First-principles data

Within Boltzmann equation in r2SCAN, BaAgScTe3 in Cmcm (temperature: 300) is found to have a lattice thermal conductivity (κ_xx + κ_yy + κ_zz)/3 at 300 K (r2SCAN, BTE) of 1.03 W m⁻¹ K⁻¹, a minimum principal component of κ_ph(300 K) from the BTE at the r²SCAN level of 0.74 W m⁻¹ K⁻¹, a lattice thermal conductivity anisotropy ratio κ_max/κ_min at 300 K (BTE, r2SCAN) of 2.02, a ⟨Γ/ω⟩ (phonon BTE, r2SCAN, 300 K) of 4.10 % and a coherence fraction κ_C/(κ_P + κ_C) at 300 K from r2SCAN BTE calculations of 13.34 %.

Within Boltzmann equation in r2SCAN+rVV10, HgS in C2/c, monoclinic (temperature: 300) is found to have a lattice thermal conductivity (κ_xx + κ_yy + κ_zz)/3 at 300 K (r2SCAN, BTE) of 1.48 W m⁻¹ K⁻¹, a minimum principal component of κ_ph(300 K) from the BTE at the r²SCAN level of 0.76 W m⁻¹ K⁻¹, a lattice thermal conductivity anisotropy ratio κ_max/κ_min at 300 K (BTE, r2SCAN) of 3.57, a ⟨Γ/ω⟩ (phonon BTE, r2SCAN, 300 K) of 5.89 % and a coherence fraction κ_C/(κ_P + κ_C) at 300 K from r2SCAN BTE calculations of 7.06 %.

CuAuAs2Te2 in Cc, monoclinic (temperature: 300) was studied in Boltzmann equation in r2SCAN+rVV10, where its lattice thermal conductivity (κ_xx + κ_yy + κ_zz)/3 at 300 K (r2SCAN, BTE) equals 1.91 W m⁻¹ K⁻¹, its minimum principal component of κ_ph(300 K) from the BTE at the r²SCAN level equals 1.08 W m⁻¹ K⁻¹, its lattice thermal conductivity anisotropy ratio κ_max/κ_min at 300 K (BTE, r2SCAN) equals 2.36, its ⟨Γ/ω⟩ (phonon BTE, r2SCAN, 300 K) equals 1.79 % and its coherence fraction κ_C/(κ_P + κ_C) at 300 K from r2SCAN BTE calculations equals 4.11 %.

Within Boltzmann equation in r2SCAN, AlS in P2/m, monoclinic (temperature: 300) is found to have a lattice thermal conductivity (κ_xx + κ_yy + κ_zz)/3 at 300 K (r2SCAN, BTE) of 10.73 W m⁻¹ K⁻¹, a r2SCAN phonon thermal conductivity κ_ph in the direction of poorest heat conduction at 300 K of 2.55 W m⁻¹ K⁻¹, a ratio of the largest to the smallest principal lattice thermal conductivity at 300 K calculated with r2SCAN of 8.2, an average frequency-normalised phonon broadening at 300 K at the r2SCAN level of 0.8 % and a coherence fraction κ_C/(κ_P + κ_C) at 300 K from r2SCAN BTE calculations of 2.31 %.

Within Boltzmann equation in r2SCAN+rVV10, Si2Te3 in C2/m, monoclinic (temperature: 300) (remark: relaxed again to a c axis 8% shorter than its try's) is found to have a lattice thermal conductivity (κ_xx + κ_yy + κ_zz)/3 at 300 K (r2SCAN, BTE) of 1.02 W m⁻¹ K⁻¹, a minimum principal component of κ_ph(300 K) from the BTE at the r²SCAN level of 0.45 W m⁻¹ K⁻¹, a lattice thermal conductivity anisotropy ratio κ_max/κ_min at 300 K (BTE, r2SCAN) of 3.02, a ⟨Γ/ω⟩ (phonon BTE, r2SCAN, 300 K) of 1.46 % and a coherence fraction κ_C/(κ_P + κ_C) at 300 K from r2SCAN BTE calculations of 5.97 %.

CaRe2N4 in Pnnm, orthorhombic (temperature: 300) was studied in Boltzmann equation in r2SCAN, where its lattice thermal conductivity (κ_xx + κ_yy + κ_zz)/3 at 300 K (r2SCAN, BTE) equals 24.62 W m⁻¹ K⁻¹, its minimum principal component of κ_ph(300 K) from the BTE at the r²SCAN level equals 5.31 W m⁻¹ K⁻¹, its lattice thermal conductivity anisotropy ratio κ_max/κ_min at 300 K (BTE, r2SCAN) equals 6.50, its ⟨Γ/ω⟩ (phonon BTE, r2SCAN, 300 K) equals 0.82 % and its coherence fraction κ_C/(κ_P + κ_C) at 300 K from r2SCAN BTE calculations equals 0.58 %.

GaAsO4 in Cmmm, orthorhombic (temperature: 300) was studied in Boltzmann equation in r2SCAN, where its lattice thermal conductivity (κ_xx + κ_yy + κ_zz)/3 at 300 K (r2SCAN, BTE) equals 30.34 W m⁻¹ K⁻¹, its minimum principal component of κ_ph(300 K) from the BTE at the r²SCAN level equals 13.09 W m⁻¹ K⁻¹, its lattice thermal conductivity anisotropy ratio κ_max/κ_min at 300 K (BTE, r2SCAN) equals 3.14, its ⟨Γ/ω⟩ (phonon BTE, r2SCAN, 300 K) equals 1.19 % and its coherence fraction κ_C/(κ_P + κ_C) at 300 K from r2SCAN BTE calculations equals 0.91 %.

Lu3Au3Sb4 in I-43d, cubic (temperature: 300) was studied in Boltzmann equation in r2SCAN+rVV10, where its lattice thermal conductivity (κ_xx + κ_yy + κ_zz)/3 at 300 K (r2SCAN, BTE) equals 1.19 W m⁻¹ K⁻¹, its minimum principal component of κ_ph(300 K) from the BTE at the r²SCAN level equals 1.19 W m⁻¹ K⁻¹, its lattice thermal conductivity anisotropy ratio κ_max/κ_min at 300 K (BTE, r2SCAN) equals 1.00, its ⟨Γ/ω⟩ (phonon BTE, r2SCAN, 300 K) equals 1.70 % and its coherence fraction κ_C/(κ_P + κ_C) at 300 K from r2SCAN BTE calculations equals 11.00 %.